Calculated properties

Formula  Space group  Case  Theory  Remark  Result
amorphous multicomponent oxide with In, Ga and Zn cations in a mole ratio of 1:2:1  -  O atom (bonded to 3 Ga; 2.99 Å from the defect) at an O vacancy holding one H (charge +1; as H on metal; the missing O was bonded to 1 In, 1 Ga and 1 Zn; nearest metals Ga at 1.8 Å, In at 2.1 Å, Zn at 2.5 Å, Ga at 2.8 Å and Zn at 3.4 Å)  LAK on r2SCAN geometries  such values missed their lab check; a learned potential made the glass  C_Q(¹⁷O) 3.96 MHz
bilayer of MoSSe (Se-Mo-S from the bottom) on MoSSe (S-Mo-Se from the bottom) sliding from AbA BcB to AbA CaC stacking  -  stacking listed bottom to top, anions in uppercase  LDA  not checked against measurements  shear DW energy (FK model) 1.005 eV/nm; energy per unit length of a tensile strain soliton (FK model) 1.607 eV/nm; Frenkel–Kontorova soliton width for a tensile wall 5.97 nm
gaseous BMe2(NH3)  -  name: amminedimethylboron  B2GP-PLYP-D3(BJ)//ωB97X-D3(BJ)  not checked against measurements  IP_vert 5.43 eV; AIE 4.51 eV
a shorted capacitor of tetragonal (P4mm) PbZr0.5Ti0.5O3 (001) between Ag(001) electrodes  -  17 cation planes thick, ending in PbO, ordered alloy, fcc Ag strained to fit the film, single domain  TASK on r2SCAN+rVV10 geometries  the same calculation in HSE06 missed its lab check; an interface reacted  φ<sub>Bn</sub> at the interface where P points from the electrode into the film 1.67 eV; Schottky barrier for electrons Φ<sub>Bn</sub> (P toward the contact) 1.30 eV; hole injection barrier at the electrode from which the polarization points away 1.73 eV; hole SBH at the interface on the head side of the polarization vector 2.10 eV
gaseous Rh(N2)⁻  -  singlet, anion of: (dinitrogen)rhodium  ωB97M-V//ωB97X-D3(BJ)  -  ΔE<sub>elec</sub>(triplet − singlet) 0.19 eV
Mo(N(CH3)2)4(NH) adsorbed on Mo/N-terminated β-Mo2N(001)  -  -  rev-vdW-DF2  this method missed its lab check  formation energy relative to Mo(s), CH<sub>4</sub>(g), NH<sub>3</sub>(g) and H<sub>2</sub>(g) 3.98 eV
Si(111) whose top-layer Si atoms each carry one H  -  etch step (*Si)SiF3 + H2O2(g) → *Si(OH) + SiF3(OH)(g) (H2O2 breaking the last Si-Si back bond; once the site has reacted with 2 HF), 1.15 nm² surface cell  HSE06-D3(BJ)//r2SCAN+rVV10  not checked against measurements  adsorption energy of the unreacted molecule (negative = exothermic) -0.25 eV; overall reaction energy, separated reactants to separated products -5.01 eV; reaction energy to the adsorbed products, referenced to the separated reactants, excluding desorption -5.48 eV; reaction energy of the product desorption step 0.46 eV
otherwise hydrogen-covered Si<sub>0.75</sub>Ge<sub>0.25</sub>(001)-(2×1) surface, epitaxially strained to the Si lattice parameter (−1.0%)  -  reaction SiH2Cl2(g) → SiH2Cl* + Cl* (dissociative adsorption) at the two atoms of one dimer (bare Ge and bare Ge), 2.36 nm² surface cell  transition-state theory on HSE06-D3(BJ)//r2SCAN+rVV10 with a ωB97M-V cluster correction  r2SCAN+rVV10 missed its lab check on barriers; one random arrangement of the alloy  log rate (base 10, s⁻¹ per free site) with the gas at 1 Torr as the initial state, at 400 °C 1.2; log rate (base 10, s⁻¹ per free site) with the gas at 1 Torr as the initial state, at 600 °C 1.3; log rate (base 10, s⁻¹ per free site) with the gas at 1 Torr as the initial state, at 800 °C 1.4; log rate (base 10, s⁻¹ per free site) with the gas at 1 Torr as the initial state, at 1000 °C 1.5; log10 k (s⁻¹) for barrier crossing from the adsorbed state, 400 °C 8.4; log10 k (s⁻¹) for barrier crossing from the adsorbed state, 600 °C 9.2
Ta  #229  self-supporting film (orientation (110), thickness 2.34 nm), 10 monolayers  PBEsol on rescaled r2SCAN geometries  not checked against measurements  energy per atom relative to the bulk crystal at 0 K 0.247 eV per atom; excess energy per unit nominal surface area at 0 K 2.59 J m⁻²
Ge(100)-(2×1), with one OH and one H on each dimer, and every OH on the same side of the row  -  band of the Ge-O stretch of OH bonded to Ge (2 modes per cell) at the reacting site after the step O-H* + SiMe3(NMe2) → O-SiMe3* + HNMe2, 1.3 nm² cell  PBEsol  not checked against measurements; the product may have lower forms; rough, from few k-points  per-cell infrared absorption intensity summed over x and y in the surface plane 66 km/mol
NH<sub>2</sub>/NH-terminated β-Si<sub>3</sub>N<sub>4</sub>(0001) (6.0 and 6.0 nm⁻², respectively)  -  reaction N-SiH2I* + NH2 → N-SiH2(NH2)* + I (ligand's substitution by a radical; following N-H* + SiH2I2 → N-SiH2I* + HI; the grafted Si is bonded to one NH of the surface), 1.50 nm² supercell  r2SCAN+rVV10  not checked against measurements  energy of adsorption of the unreacted species (exothermic taken as negative) -0.11 eV; overall reaction energy ΔE (isolated reactants → isolated products) -0.90 eV; ΔE<sub>rxn</sub> from separated reactants to products still adsorbed on the surface -1.37 eV; energy cost of releasing the product molecule from the surface into the gas phase 0.47 eV
SiCl<sub>2</sub>I<sub>2</sub>(ads) → SiCl<sub>2</sub>I(ads) + I(ads) on Si-terminated IrSi(011) (axes b < a < c)  -  -  rev-vdW-DF2  this method missed its lab check; DFT didn't follow the whole path  reaction barrier measured from the adsorbed reactant 0.09 eV; E<sub>TS</sub> relative to the gas-phase reactant -0.74 eV